Simulation summary

clean (0001) facet of Ru, tetrakis(dimethylamido)hafnium adsorbed on a full inhibitor layer of 1-octanethiol (bound by OctSH → C8H17S* + ½ H2; 5.7 per nm²), simulation cell cross-section 1.57 nm²; rev-vdW-DF2//r²SCAN+rVV10 (remark: not checked against measurements); molecular adsorption energy (negative if bound) -0.44 eV
amorphous HfO2 with 6.7 OH per nm², carrying the product of O-H* + Ru(PhEt)(Et-chd) → O-Ru(PhEt)(Et-chd·H)*, H2 adsorbed, 1.19 nm² cell; r²SCAN+rVV10 (remark: not checked against measurements; one patch of a glass that a learned potential made; the precursor's own reaction is doubtful); molecular adsorption energy (negative if bound) -0.14 eV
clean (110) facet of Mo, Mo(CO)6 adsorbed on a full inhibitor layer of N,N-dimethylaniline (bound by PhNMe2 → C8H10N* + ½ H2; 2.0 per nm²), simulation cell cross-section 1.54 nm²; rev-vdW-DF2//r²SCAN+rVV10 (remark: not checked against measurements); molecular adsorption energy (negative if bound) -0.50 eV
clean (110) facet of Cu, HfCl4 adsorbed on a full inhibitor layer of (dimethylamino)trimethylsilane (bound by SiMe3(NMe2) → SiC5H14N* + ½ H2; 1.9 per nm²), simulation cell cross-section 1.08 nm²; rev-vdW-DF2//r²SCAN+rVV10 (remark: not checked against measurements); molecular adsorption energy (negative if bound) -0.78 eV
amorphous SiO2 with 4.1 OH per nm², H2O adsorbed on a full inhibitor layer of CF3COOH (bound by CF3COOH + OH* → C2O2F3* + H2O; 3.4 per nm²), 1.45 nm² cell; optB88-vdW//r²SCAN+rVV10 (remark: r2SCAN+rVV10 missed its lab check on layers' densities and losses; one patch of a glass that a learned potential made; the slab has a lower form); molecular adsorption energy (negative if bound) -0.59 eV
clean (110) facet of W, AlCl3 adsorbed on a full inhibitor layer of butanethiol (bound by BuSH → C4H9S* + ½ H2; 6.1 per nm²), less one molecule per cell,, simulation cell cross-section 1.48 nm²; optB88-vdW//r²SCAN+rVV10 (remark: not checked against measurements; it binds more strongly between the inhibitors; the reference layer relaxed to a lower form); molecular adsorption energy (negative if bound) -0.57 eV
bare Co(0001), bis(ethylcyclopentadienyl)ruthenium adsorbed on a full inhibitor layer of butylphosphonic acid (bound by BuPO3H2 → PC4H10O3* + ½ H2; 5.4 per nm²), less one molecule per cell,, 1.47 nm² cell; rev-vdW-DF2//r²SCAN+rVV10 (remark: not checked against measurements); molecular adsorption energy (negative if bound) -0.68 eV
bare TiN(100), tricarbonyl(trimethylenemethane)ruthenium adsorbed on a full inhibitor layer of phenol (bound by phenol → C6H5O* + ½ H2; 5.6 per nm²), less one molecule per cell,, 1.78 nm² cell; r²SCAN+rVV10 (remark: not checked against measurements); molecular adsorption energy (negative if bound) -0.76 eV
clean C54-TiSi₂(001), tris(acetylacetonato)ruthenium adsorbed, simulation cell cross-section 1.57 nm²; r²SCAN+rVV10 (remark: not checked against measurements; crowded by its periodic images; the adsorbed molecule has a nearly broken bond; the slab has a lower form); molecular adsorption energy (negative if bound) -6.63 eV
amorphous WO3 with 4.1 OH per nm² (a model of tungsten's native oxide), carrying the product of O-H* + Ru(dmpd)2 → O-Ru(dmpd)* + Hdmpd, H2 adsorbed, simulation cell cross-section 1.46 nm²; HSE06-D3(BJ)//r²SCAN+rVV10 (remark: not checked against measurements; one patch of a glass that a learned potential made; the precursor's own reaction is doubtful); molecular adsorption energy (negative if bound) -0.59 eV
model native oxide of Mo: a-MoO₃, 4.1 OH nm⁻², H2 adsorbed on a full inhibitor layer of butanethiol (bound by BuSH + OH* → C4H9S* + H2O; 4.1 per nm²), simulation cell cross-section 1.46 nm²; rev-vdW-DF2//r²SCAN+rVV10 (remark: r2SCAN+rVV10 missed its lab check on layers' densities and losses; one patch of a glass that a learned potential made); molecular adsorption energy (negative if bound) -0.06 eV
Ge(100)-(2×1):H with one H per dimer atom, Mo(CO)6 adsorbed, simulation cell cross-section 1.28 nm²; rev-vdW-DF2//r²SCAN+rVV10 (remark: not checked against measurements); molecular adsorption energy (negative if bound) -0.36 eV